[DFT (r2SCAN)] LuGeTeO6 [P312] (remark: doubtful: the average over energy may be far from the value at the Fermi level itself, and can even change the other way): density of states within about 0.2 eV of the Fermi energy = 0.459 states/eV per atom